DFT results

a tetragonal MoB(001)/tetragonal Fe$_2$B(001) junction was studied in r2SCAN+rVV10, where its W$_{sep}$ equals 6.17 J/m^2, its shortest interatomic distance across the interface equals 1.84 angstrom and its V$_{CPD}$ equals -0.58 eV.